Computed values

| Crystal | Space group | Case | Functional | Remark | Result |
|---|---|---|---|---|---|
| 1T-TaS2 | - | two-dimensional (2D) nanosheet, 1L nanosheet | LDA (VWN) | - | density of states within about 0.2 eV of the Fermi energy 0.504 states/eV per atom |
| TaWMo | I4mm, tetragonal | - | GGA-PBEsol | - | density of states within about 0.2 eV of the Fermi energy 0.386 states/eV per atom; mean carrier speed at the Fermi energy 8.086 10⁵ m/s |
| TiMoNi4 | C2/m | (110) surface, 7.5 Å film | r²SCAN | - | density of states within about 0.2 eV of the Fermi energy 0.849 states/eV per atom |
| YAgSb2 | P4/nmm | - | GGA-PBEsol | - | density of states within about 0.2 eV of the Fermi energy 0.322 states/eV per atom |
| Y2Ni2Ge | Immm, orthorhombic | (100)-oriented surface, film 6.1 angstroms in thickness | r²SCAN | - | density of states within about 0.2 eV of the Fermi energy 0.750 states/eV per atom |
| SrAg2Sn2 | I4/mmm | - | DFT-LDA | - | density of states within about 0.2 eV of the Fermi energy 0.316 states/eV per atom |
| BaSi | - | slab model of the (100) surface, thickness ≈ 7 Å, Ca substituted for the outermost Ba | vdW-DF-cx | - | density of states within about 0.2 eV of the Fermi energy 0.565 states/eV per atom |
| FeSi-type AlPt | - | (001)-oriented surface, film 7.3 angstroms in thickness | GGA-PBEsol | - | density of states within about 0.2 eV of the Fermi energy 0.351 states/eV per atom |
| hcp Pd | P6_3/mmc, hexagonal | - | DFT-LDA | - | density of states within about 0.2 eV of the Fermi energy 2.303 states/eV per atom; mean carrier speed at the Fermi energy 2.525 10⁵ m/s |
| NiCu5 | C2/m, monoclinic | (010)-oriented surface, film 7.5 angstroms in thickness | GGA-PBEsol | - | density of states within about 0.2 eV of the Fermi energy 0.464 states/eV per atom |
| rutile VO2 | - | (001)-oriented surface, film 7.0 angstroms in thickness | vdW-DF-cx | - | density of states within about 0.2 eV of the Fermi energy 0.457 states/eV per atom; spin polarisation in the vicinity of the Fermi level 84.77 %; largest local spin magnetic moment μ_spin 0.885 μB |
| Au3Cu | Pm-3m | - | r²SCAN | doubtful | density of states within about 0.2 eV of the Fermi energy 0.320 states/eV per atom |
| AlCu | Pmmn, orthorhombic | (001)-oriented surface, film 15.5 angstroms in thickness | PBE+D3(BJ) | - | density of states within about 0.2 eV of the Fermi energy 0.358 states/eV per atom |
| ordered In0.5Al0.5As0.5Sb0.5 | R3m, rhombohedral | - | WC | - | density of states within about 0.2 eV of the Fermi energy 0.470 states/eV per atom |
| FeCo2Ni2 | C2/m, monoclinic | (100)-oriented surface, film 10.6 angstroms in thickness | GGA-PBEsol | - | density of states within about 0.2 eV of the Fermi energy 1.163 states/eV per atom; spin polarisation in the vicinity of the Fermi level -71.69 %; largest local spin magnetic moment μ_spin 2.634 μB |
| AuCu3-type YIn3 | Pm-3m, cubic | (111)-oriented surface, film 5.4 angstroms in thickness | GGA-PBE | doubtful | density of states within about 0.2 eV of the Fermi energy 0.725 states/eV per atom |
| Pd5Ni | P-3m1, trigonal | (10-10)-oriented surface, film 7.2 angstroms in thickness | GGA-PBE | - | density of states within about 0.2 eV of the Fermi energy 1.845 states/eV per atom; spin polarisation in the vicinity of the Fermi level -45.54 %; largest local spin magnetic moment μ_spin 0.962 μB |
| FePd2Ni4 | C2/m, monoclinic | (100)-oriented surface, film 4.2 angstroms in thickness | r²SCAN | - | density of states within about 0.2 eV of the Fermi energy 0.942 states/eV per atom; spin polarisation in the vicinity of the Fermi level -68.20 %; largest local spin magnetic moment μ_spin 3.226 μB |
| LaFe2AsN | Cmcm, orthorhombic | (100)-oriented surface, film 7.7 angstroms in thickness | BLYP | doubtful | density of states within about 0.2 eV of the Fermi energy 0.935 states/eV per atom |
| TiTaC2 | R-3m, rhombohedral | - | RPBE | - | density of states within about 0.2 eV of the Fermi energy 0.296 states/eV per atom; mean carrier speed at the Fermi energy 6.760 10⁵ m/s |
| ordered PtGe0.5Si0.5 | P2_1/m, monoclinic | (010)-oriented surface, film 5.5 angstroms in thickness | GGA-PBE | - | density of states within about 0.2 eV of the Fermi energy 0.447 states/eV per atom |
| tetragonal SnP | - | (100)-oriented surface, film 9.5 angstroms in thickness | GGA-PBEsol | - | density of states within about 0.2 eV of the Fermi energy 0.639 states/eV per atom |
| LiAg | I4_1/amd, tetragonal | (001)-oriented surface, film 9.1 angstroms in thickness | revPBE | doubtful | density of states within about 0.2 eV of the Fermi energy 0.264 states/eV per atom |
| Ir3Ni2 | C2/m, monoclinic | - | DFT-LDA | - | density of states within about 0.2 eV of the Fermi energy 1.367 states/eV per atom |